Computed values

crystal & symmetry & method & ρ [g/cc] & energy above the convex hull of competing phases [meV/atom] & cohesive energy per atom [eV per atom] & N(E$_{F}$) [per eV per atom] \\
\hline
YPdGa2 & Cmcm & DFT (r2SCAN) & 7.58 & -22 & 4.33 & 0.38 \\